Computed values

PbGe2Te3 in #164, ε_biax = +1% in the (0001) plane, all other strains zero by GGA-PBE → average nearest-neighbor distance ⟨d_NN⟩ 3.077 angstrom, d_min(Ge–first shell) 3.036 angstrom, maximum first-shell bond length around germanium 3.047 angstrom
PbO in #31, lattice parameters set to SnO values by rev-vdW-DF2 → average nearest-neighbor distance ⟨d_NN⟩ 2.253 angstrom
Ni2AsCl in #99, lattice parameters set to Cu2AsCl values by rev-vdW-DF2 → average nearest-neighbor distance ⟨d_NN⟩ 2.367 angstrom, ⟨d⟩ from the Ni site to its 8 NNs 2.451 angstrom
CuGaS2 in #156, biaxial ε_∥ = -3%, (0001) plane by GGA-PBEsol (remark: doubtful) → average nearest-neighbor distance ⟨d_NN⟩ 2.206 angstrom, d_min(S–first shell) 2.189 angstrom, maximum first-shell bond length around sulfur 2.350 angstrom, strain perpendicular to the (0001) plane 1.904 %
Pd2Au in Immm, +2.25% shear strain between [100] and [010] by GGA-PBEsol → average nearest-neighbor distance ⟨d_NN⟩ 2.759 angstrom, d_min(Au–first shell) 2.769 angstrom, maximum first-shell bond length around gold 2.814 angstrom
Sc7AlN8 in #12, uniaxially strained by +1.5% along [010], zero transverse strain by GGA-PBEsol → average nearest-neighbor distance ⟨d_NN⟩ 2.193 angstrom, d_min(N–first shell) 2.163 angstrom, maximum first-shell bond length around nitrogen 2.285 angstrom
ScGaN2 in #123, lattice parameters set to ScInN2 values by GGA-PBE → average nearest-neighbor distance ⟨d_NN⟩ 2.302 angstrom, ⟨d⟩ from the Ga site to its 6 NNs 2.311 angstrom
laurionite (HPbOCl), [001], [010] shear strain component = +2.25% by rev-vdW-DF2 → average nearest-neighbor distance ⟨d_NN⟩ 1.739 angstrom, d_min(Cl–first shell) 2.569 angstrom, maximum first-shell bond length around chlorine 2.688 angstrom
TiVCN in R3m, on the lattice of TiNbCN by GGA-PBEsol → average nearest-neighbor distance ⟨d_NN⟩ 2.149 angstrom, ⟨d⟩ from the V site to its 6 NNs 2.153 angstrom
RuNi2Cu in #65, lattice parameters set to CoNi2Cu values by DFT-LDA → average nearest-neighbor distance ⟨d_NN⟩ 2.430 angstrom, ⟨d⟩ from the Ru site to its 12 NNs 2.438 angstrom
BiSc2F9 in #65, lattice parameters set to YSc2F9 values by GGA-PBEsol → average nearest-neighbor distance ⟨d_NN⟩ 2.007 angstrom, ⟨d⟩ from the Bi site to its 6 NNs 2.179 angstrom
Hf2Nb3 in #69, ε_biax = +1.5% in the (100) plane, all other strains zero by GGA-PBE → average nearest-neighbor distance ⟨d_NN⟩ 2.854 angstrom, d_min(Nb–first shell) 2.716 angstrom, maximum first-shell bond length around niobium 3.537 angstrom
In2S3 in #166, lattice parameters set to Sb2S3 values by PBE+D3(BJ) → average nearest-neighbor distance ⟨d_NN⟩ 2.607 angstrom, ⟨d⟩ from the In site to its 6 NNs 2.702 angstrom
TiMoCSi in #160, [11-20], [1-100] shear strain component = +1.2% by r2SCAN meta-GGA → average nearest-neighbor distance ⟨d_NN⟩ 2.240 angstrom, d_min(Ti–first shell) 2.096 angstrom, maximum first-shell bond length around titanium 2.101 angstrom
rhombohedral BiFeO3 in R3c, +3% uniaxial strain along [0001], other dimensions held by r2SCAN meta-GGA (remark: not the ground state) → average nearest-neighbor distance ⟨d_NN⟩ 2.003 angstrom, d_min(Fe–first shell) 1.939 angstrom, maximum first-shell bond length around iron 2.213 angstrom
Ti3Se4Te2, 2D sheet by rev-vdW-DF2 → average nearest-neighbor distance ⟨d_NN⟩ 2.600 angstrom, thickness t measured between outermost atomic centres 15.99 angstrom, unit-cell parameter a 3.588 angstrom, ⟨d⟩ from the Ti site to its 6 NNs 2.629 angstrom
NaNO2 in #44, [001], [100] shear strain component = +4.5% by GGA-PBEsol → average nearest-neighbor distance ⟨d_NN⟩ 1.565 angstrom, d_min(O–first shell) 1.267 angstrom, maximum first-shell bond length around oxygen 1.267 angstrom
Ge2PBr, sheet, +2% biaxial strain in its plane by GGA-PBEsol → average nearest-neighbor distance ⟨d_NN⟩ 2.482 angstrom, thickness t measured between outermost atomic centres 8.370 angstrom, d_min(Br–first shell) 2.664 angstrom, maximum first-shell bond length around bromine 2.664 angstrom
HfMo2N3 in #164, lattice parameters set to HfRu2N3 values by GGA-PBEsol → average nearest-neighbor distance ⟨d_NN⟩ 2.153 angstrom, ⟨d⟩ from the Mo site to its 6 NNs 2.148 angstrom
Ca3BN2Br3 in #155, ε_biax = +3% in the (0001) plane, all other strains zero by r2SCAN meta-GGA → average nearest-neighbor distance ⟨d_NN⟩ 2.229 angstrom, d_min(Ca–first shell) 2.327 angstrom, maximum first-shell bond length around calcium 2.383 angstrom
WTaS3Se in P3m1, on the lattice of WReS3Se by PBE+D3(BJ) → average nearest-neighbor distance ⟨d_NN⟩ 2.436 angstrom, ⟨d⟩ from the Ta site to its 6 NNs 2.491 angstrom
W2Mo2Se3Te5 in #156, uniaxially strained by +2% along [0001], zero transverse strain by rev-vdW-DF2 → average nearest-neighbor distance ⟨d_NN⟩ 2.659 angstrom, d_min(Mo–first shell) 2.563 angstrom, maximum first-shell bond length around molybdenum 2.727 angstrom
WAl5 in #182, uniaxially strained by +1.6% along [0001], zero transverse strain by r2SCAN meta-GGA → average nearest-neighbor distance ⟨d_NN⟩ 2.764 angstrom, d_min(Al–first shell) 2.761 angstrom, maximum first-shell bond length around aluminum 2.843 angstrom
Al3NPAs in #156 by GGA-PBEsol (remark: doubtful: the k-mesh, or the interpolation on it, may be too coarse) → average nearest-neighbor distance ⟨d_NN⟩ 2.148 angstrom, d_min(P–first shell) 2.294 angstrom, maximum first-shell bond length around phosphorus 2.350 angstrom
Hf2ZrMoC4 in #12, [100], [010] shear strain component = +3% by GGA-PBE → average nearest-neighbor distance ⟨d_NN⟩ 2.244 angstrom, d_min(Hf–first shell) 2.273 angstrom, maximum first-shell bond length around hafnium 2.344 angstrom
Ti2Ni2GeSi3 in Pm, on the lattice of Hf2Ni2GeSi3 by GGA-PBEsol → average nearest-neighbor distance ⟨d_NN⟩ 2.456 angstrom, ⟨d⟩ from the Ti site to its 12 NNs 2.852 angstrom
Ta3Mn3Al2 in #160, lattice parameters set to V3Mn3Al2 values by GGA-PBE → average nearest-neighbor distance ⟨d_NN⟩ 2.477 angstrom, ⟨d⟩ from the Ta site to its 8 NNs 2.586 angstrom
Fe4PtNi3 in #65, uniaxially strained by +2% along [010], zero transverse strain by GGA-PBE → average nearest-neighbor distance ⟨d_NN⟩ 2.529 angstrom, d_min(Pt–first shell) 2.566 angstrom, maximum first-shell bond length around platinum 2.621 angstrom
Sn3Si3C4Ge2 in #156, uniaxially strained by +1% along [1-100], zero transverse strain by rev-vdW-DF2 → average nearest-neighbor distance ⟨d_NN⟩ 2.089 angstrom, d_min(C–first shell) 1.797 angstrom, maximum first-shell bond length around carbon 2.105 angstrom
ZrTiSi4 in #22, uniaxially strained by +1.6% along [010], zero transverse strain by GGA-PBE → average nearest-neighbor distance ⟨d_NN⟩ 2.609 angstrom, d_min(Ti–first shell) 2.641 angstrom, maximum first-shell bond length around titanium 3.325 angstrom
BaIr2B2 in I4/mmm, on the lattice of BaIr2P2 by GGA-PBEsol → average nearest-neighbor distance ⟨d_NN⟩ 2.424 angstrom, ⟨d⟩ from the B site to its 4 NNs 2.119 angstrom
PtNi3Ge2Si2 in #6, ε_biax = +4.5% in the (001) plane, all other strains zero by GGA-PBEsol → average nearest-neighbor distance ⟨d_NN⟩ 2.374 angstrom, d_min(Si–first shell) 2.284 angstrom, maximum first-shell bond length around silicon 2.913 angstrom